DFT results

* the reaction MoO2I2* + H* → MoO2I* + HI* on Mo(321): optB88-vdW//rev-vdW-DF2 (remark: the same calculation in rev-vdW-DF2 missed its lab check; only an estimate, as no saddle converged; the top lies below the separated reactants or products) reaction barrier referenced to the separately adsorbed reactants 2.10 eV
* the reaction hfac* + O* → CF3C(O)CC(CF3)O* + OH* on Rh(211), hfac: hexafluoroacetylacetonate: rev-vdW-DF2 (remark: this method missed its lab check; the barrier may be too low, as DFT didn't follow the whole path) reaction barrier referenced to the separately adsorbed reactants 1.37 eV